Calculated properties

According to MS-B86bl, orthorhombic W3V (Immm) (-0.8% biaxial strain in the (010) plane) has a density of electronic states g(E) within roughly 0.2 eV on either side of the Fermi level of 0.395 states/eV per atom and a mean carrier speed at the Fermi energy of 7.198 10⁵ m/s.